DFT results

Al2B3As3Sb2 (Imm2) by PBEsol => formation energy per atom 0.19 eV atom⁻¹
BeZnTe$_2$ (No. 31) by vdW-DF2 => atomic volume 27.9 A^3/atom